Computed values

## CH3CH2CH3 on Ni-terminated δ-Ni2Si(100), indexed with b < a < c
detailed balance with unit sticking on r²SCAN+rVV10//rev-vdW-DF2 results
remark: the same calculation in rev-vdW-DF2 missed its lab check on binding energies
log10(k_des/s⁻¹) at 200 °C: 8.8
log10(k_des/s⁻¹) at 300 °C: 10.0
log10(k_des/s⁻¹) at 400 °C: 10.8

## SiI3CH3 adsorbed on Si-terminated ZrSi2(021) (axes c < a < b)
detailed balance with unit sticking on optB88-vdW//rev-vdW-DF2 results
remark: the same calculation in rev-vdW-DF2 missed its lab check on binding energies
log10(k_des/s⁻¹) at 200 °C: 8.6
log10(k_des/s⁻¹) at 300 °C: 10.1
log10(k_des/s⁻¹) at 400 °C: 11.0

## NbF3 adsorbate on NbSi2(10-12), Si-terminated
detailed balance with unit sticking on RPBE//rev-vdW-DF2 results
remark: the same calculation in rev-vdW-DF2 missed its lab check on binding energies; the surface itself rearranges; some starts fell apart, so it may be short-lived
log10(k_des/s⁻¹) at 200 °C: -5.8
log10(k_des/s⁻¹) at 300 °C: -1.5
log10(k_des/s⁻¹) at 400 °C: 1.4

## SiF4 adsorbed on Mo(111)
detailed balance with unit sticking on optB88-vdW//rev-vdW-DF2 results
remark: the same calculation in rev-vdW-DF2 missed its lab check on binding energies
log10(k_des/s⁻¹) at 200 °C: 11.1
log10(k_des/s⁻¹) at 300 °C: 11.7
log10(k_des/s⁻¹) at 400 °C: 12.0

## CH3CH2CH2CH3 adsorbed on the Al/Ir termination of IrAl(110)
detailed balance with unit sticking on r²SCAN+rVV10//rev-vdW-DF2 results
remark: the same calculation in rev-vdW-DF2 missed its lab check on binding energies
log10(k_des/s⁻¹) at 200 °C: 10.5
log10(k_des/s⁻¹) at 300 °C: 11.4
log10(k_des/s⁻¹) at 400 °C: 11.9

## Si2H6 adsorbed on Si-terminated hexagonal MoSi2(10-11)
detailed balance with unit sticking on rev-vdW-DF2 results
remark: this method missed its lab check on binding energies
log10(k_des/s⁻¹) at 200 °C: 11.2
log10(k_des/s⁻¹) at 300 °C: 11.7
log10(k_des/s⁻¹) at 400 °C: 12.1

## iPr-dad adsorbed on Al/Co-terminated CoAl(110), iPr-dad: 1,4-diisopropyl-1,4-diazabutadiene
detailed balance with unit sticking on optB88-vdW//rev-vdW-DF2 results
remark: the same calculation in rev-vdW-DF2 missed its lab check on binding energies
log10(k_des/s⁻¹) at 200 °C: -13.6
log10(k_des/s⁻¹) at 300 °C: -7.8
log10(k_des/s⁻¹) at 400 °C: -3.7

## NH3 on Ir(211)
detailed balance with unit sticking on RPBE//rev-vdW-DF2 results
remark: the same calculation in rev-vdW-DF2 missed its lab check on binding energies
log10(k_des/s⁻¹) at 200 °C: 6.4
log10(k_des/s⁻¹) at 300 °C: 7.9
log10(k_des/s⁻¹) at 400 °C: 9.0

## EtCpH adsorbed on Co/Si-terminated CoSi2(110), EtCpH: 1-ethylcyclopentadiene
detailed balance with unit sticking on optB88-vdW//rev-vdW-DF2 results
remark: the same calculation in rev-vdW-DF2 missed its lab check on binding energies
log10(k_des/s⁻¹) at 200 °C: 3.2
log10(k_des/s⁻¹) at 300 °C: 6.1
log10(k_des/s⁻¹) at 400 °C: 8.2

## N2* on the Mo/N-terminated β-Mo2N(001) surface
detailed balance with unit sticking on optB88-vdW//rev-vdW-DF2 results
remark: the same calculation in rev-vdW-DF2 missed its lab check on binding energies
log10(k_des/s⁻¹) at 200 °C: 2.6
log10(k_des/s⁻¹) at 300 °C: 5.0
log10(k_des/s⁻¹) at 400 °C: 6.8

## RuF5 on Ru(0001)
detailed balance with unit sticking on rev-vdW-DF2 results
remark: this method missed its lab check on binding energies
log10(k_des/s⁻¹) at 200 °C: -28.2
log10(k_des/s⁻¹) at 300 °C: -20.2
log10(k_des/s⁻¹) at 400 °C: -14.5

## CH3CH2CHCH2 on Rh(211)
detailed balance with unit sticking on rev-vdW-DF2 results
remark: this method missed its lab check on binding energies
log10(k_des/s⁻¹) at 200 °C: -1.2
log10(k_des/s⁻¹) at 300 °C: 2.0
log10(k_des/s⁻¹) at 400 °C: 4.3

## SiI3OH adsorbate on Mo3Si(110), Si-terminated
detailed balance with unit sticking on RPBE//rev-vdW-DF2 results
remark: the same calculation in rev-vdW-DF2 missed its lab check on binding energies
log10(k_des/s⁻¹) at 200 °C: 10.9
log10(k_des/s⁻¹) at 300 °C: 12.1
log10(k_des/s⁻¹) at 400 °C: 12.9

## (110)-oriented γ-TiAl with Al(N(CH3)2)2Br adsorbed on its Al-terminated surface
detailed balance with unit sticking on optB88-vdW//rev-vdW-DF2 results
remark: the same calculation in rev-vdW-DF2 missed its lab check on binding energies
log10(k_des/s⁻¹) at 200 °C: -10.2
log10(k_des/s⁻¹) at 300 °C: -5.0
log10(k_des/s⁻¹) at 400 °C: -1.3

## cyclo[CH2CH2CH2CHCH] adsorbed on Si-terminated HfSi(210) (axes b < c < a)
detailed balance with unit sticking on r²SCAN+rVV10//rev-vdW-DF2 results
remark: the same calculation in rev-vdW-DF2 missed its lab check on binding energies
log10(k_des/s⁻¹) at 200 °C: 6.6
log10(k_des/s⁻¹) at 300 °C: 8.3
log10(k_des/s⁻¹) at 400 °C: 9.5

## O2 adsorbed on Ru/Si-terminated CsCl-type RuSi(110)
detailed balance with unit sticking on rev-vdW-DF2 results
remark: this method missed its lab check on binding energies
log10(k_des/s⁻¹) at 200 °C: 0.0
log10(k_des/s⁻¹) at 300 °C: 2.9
log10(k_des/s⁻¹) at 400 °C: 4.9

## CH3CHCHC(CH3)O adsorbed on the Al/Sc termination of Al3Sc(111)
detailed balance with unit sticking on optB88-vdW//rev-vdW-DF2 results
remark: the same calculation in rev-vdW-DF2 missed its lab check on binding energies
log10(k_des/s⁻¹) at 200 °C: -5.1
log10(k_des/s⁻¹) at 300 °C: -0.9
log10(k_des/s⁻¹) at 400 °C: 2.0

## CH3Cl adsorbed on W(110)
detailed balance with unit sticking on optB88-vdW//rev-vdW-DF2 results
remark: the same calculation in rev-vdW-DF2 missed its lab check on binding energies
log10(k_des/s⁻¹) at 200 °C: 8.5
log10(k_des/s⁻¹) at 300 °C: 9.6
log10(k_des/s⁻¹) at 400 °C: 10.3

## Rh(Me-amd)(CO)2 adsorbed on Si-terminated MnP-type RhSi(011) (axes b < a < c), Me-amd: N,N'-dimethylacetamidinate
detailed balance with unit sticking on rev-vdW-DF2 results
remark: this method missed its lab check on binding energies; some starts fell apart, so it may be short-lived
log10(k_des/s⁻¹) at 200 °C: -17.7
log10(k_des/s⁻¹) at 300 °C: -11.2
log10(k_des/s⁻¹) at 400 °C: -6.6

## SiH3N(C(CH3)(NCH3))(CH3) adsorbed on Sc/Si-terminated ScSi(010) (axes c < a < b)
detailed balance with unit sticking on rev-vdW-DF2 results
remark: this method missed its lab check on binding energies
log10(k_des/s⁻¹) at 200 °C: -4.9
log10(k_des/s⁻¹) at 300 °C: -0.5
log10(k_des/s⁻¹) at 400 °C: 2.5

## HCHO adsorbed on θ-CuAl2(001) with Al termination
detailed balance with unit sticking on RPBE//rev-vdW-DF2 results
remark: the same calculation in rev-vdW-DF2 missed its lab check on binding energies
log10(k_des/s⁻¹) at 200 °C: -1.7
log10(k_des/s⁻¹) at 300 °C: 1.6
log10(k_des/s⁻¹) at 400 °C: 3.9

## CpH adsorbed on N-terminated ε-TaN(10-11)
detailed balance with unit sticking on RPBE//rev-vdW-DF2 results
remark: the same calculation in rev-vdW-DF2 missed its lab check on binding energies
log10(k_des/s⁻¹) at 200 °C: 5.9
log10(k_des/s⁻¹) at 300 °C: 8.1
log10(k_des/s⁻¹) at 400 °C: 9.6

## NiCp2 adsorbed on Si-terminated NiSi2(111)
detailed balance with unit sticking on optB88-vdW//rev-vdW-DF2 results
remark: the same calculation in rev-vdW-DF2 missed its lab check on binding energies
log10(k_des/s⁻¹) at 200 °C: 6.1
log10(k_des/s⁻¹) at 300 °C: 8.2
log10(k_des/s⁻¹) at 400 °C: 9.8

## Ir(CH2CHCH2)(CO)3 adsorbed on Si-terminated IrSi(011) (axes b < a < c)
detailed balance with unit sticking on r²SCAN+rVV10//rev-vdW-DF2 results
remark: the same calculation in rev-vdW-DF2 missed its lab check on binding energies
log10(k_des/s⁻¹) at 200 °C: -16.4
log10(k_des/s⁻¹) at 300 °C: -10.0
log10(k_des/s⁻¹) at 400 °C: -5.5